Q: What does DFT (PBEsol) give for CuZnSn (Fmmm)?
A: The average DOS within approximately ±0.2 eV of the Fermi level is 0.280 states/eV per atom.

Task: estimate the MS2 result for the (111) surface of carbon (Fd-3m) (6.2 Å film with H-terminated surfaces).
Answer: IP 4.09 eV

Task: estimate the DFT (PBEsol) result for a neutral manganese vacancy in manganese(II) selenide (R-3m) (28-atom host supercell, Mn-rich regime).
Answer: ΔEf 0.29 eV

Task: estimate the HSEsol result for the (100) surface of Ga3PAsSb (Imm2) (8.1 Å film).
Answer: calculated direct band gap 1.415 eV

Task: estimate the DFT (PBEsol) result for ZnSiCS (R3m) (remark: without LO-TO splitting).
Answer: highest phonon wavenumber at q = 0 (without LO–TO splitting) 681 cm⁻¹

Q: What does DFT (PBE) give for MgPtO2 (R-3m) (remark: without LO-TO splitting)?
A: The highest phonon wavenumber at q = 0 (without LO–TO splitting) is 726 cm⁻¹.

Q: What does DFT (PBE) give for TiNbRu2 (P4/mmm) (remark: doubtful: it includes the strain energy of another functional's geometry)?
A: The enthalpy of formation is -0.48 eV per atom.

Task: estimate the DFT (PBE) result for a 2D slab of hafnium disulphide.
Answer: unit cell dimension a 3.643 Å and distance between the outermost atomic planes 2.890 Å

Task: estimate the DFT-LDA result for a 2D slab of I-copper tungsten sulfide (3-layer slab).
Answer: cleavage energy 0.33 J/m^2

Q: What does DFT (PBE) give for a neutral nitrogen vacancy (next to 2 Hf and 4 Zr) in ordered Hf0.5Zr0.5N (P-1) (32-site supercell, all Δμ = 0 relative to the elemental phases)?
A: The ΔEf is 2.97 eV.

Q: What does PET-OMat-S (machine-learned potential) give for a 2D slab of Nb3SnSe5S3?
A: The enthalpy of formation is -0.68 eV per atom.

Q: What does DFT-LDA give for the (11-20) surface of Au2AgSn (P-6m2) (film thickness 6.2 Å)?
A: The average DOS within approximately ±0.2 eV of the Fermi level is 0.333 states/eV per atom.

Task: estimate the PBE+D3 result for substitutional aluminum on the copper site in cupric bromide (C2/m) (8.33% Al doping, -0.8% biaxial strain in the (001) plane) (remark: doubtful: the average over energy may be far from the value at the Fermi level itself, and can even change the other way).
Answer: average DOS within approximately ±0.4 eV of the Fermi level 0.636 states/eV per atom

Task: estimate the rev-vdW-DF2 result for a neutral selenium vacancy (next to 3 Nb) in NbWSe4 (P-6m2) (24-site supercell, all Δμ = 0 relative to the elemental phases).
Answer: ΔEf 2.44 eV

Q: What does PET-OMat-S (machine-learned potential) give for Ni3P2Cl2 (C2/m)?
A: The lowest q = 0 optical phonon frequency ν_opt (minus sign if imaginary) is -47.85 cm⁻¹.

Task: estimate the PET-OMat-S (machine-learned potential) result for the (010) surface of Ta2AsP (Imm2) (8.4 Å film).
Answer: surface energy σ 2.49 J/m^2

Q: What does DFT (PBE) give for Ni substituting for Co in C15 TaCo2 (Fd-3m) (1 in 16) (remark: doubtful)?
A: The total magnetization of the cell is 4.595 Bohr magnetons.

Q: What does DFT (PBE) give for KH2N (P4_2/ncm) (remark: doubtful: it includes the strain energy of another functional's geometry)?
A: The enthalpy of formation is -0.34 eV per atom.
When KH2N (P21/m) is measured, the formation enthalpy is -28.3 kcal/mol, or -0.307 eV/atom (298 K).

Task: estimate the r2SCAN meta-GGA result for the (110) surface of PbGe (F-43m) (film thickness 9.1 Å) (remark: doubtful).
Answer: average DOS within approximately ±0.2 eV of the Fermi level 0.137 states/eV per atom

Q: What does DFT (PBEsol) give for sodium germanate (Cmc2_1)?
A: The average high-frequency dielectric constant is 2.735 and the direction-averaged n(0) is 1.654.
As measured, Na2GeO3 (Cmc21) has a refractive index of 1.59 (orthorhombic, at 589 nm).

Q: What does DFT (PBEsol) give for a thin film exposing the (101) face of Th2Al (about 9 Å thick, with gallium in place of the outermost aluminum)?
A: The mean distance to the closest neighbouring atom is 3.009 Å, the distance between the outermost atomic planes is 7.206 Å and the minimum distance d_min from a substitution site to any atom in the rest of the slab is 2.798 Å.

Task: estimate the DFT (PBEsol) result for the (001) surface of ordered Al0.5Ga0.5P (Pmmn) (film thickness 7.2 Å).
Answer: mean distance to the closest neighbouring atom 2.435 Å, distance between the top and bottom atomic planes of the slab 5.522 Å and minimum interatomic distance 2.433 Å

Task: estimate the MACE-MPA-0 (machine-learned potential) result for the (11-20) surface of KCaCO3F (P-6m2) (12.7 Å film).
Answer: surface energy σ 0.45 J/m^2

Task: estimate the r2SCAN+rVV10 result for a 2D slab of TiSnSe4 (P2/m) (thickness 1 layer).
Answer: WF 5.81 eV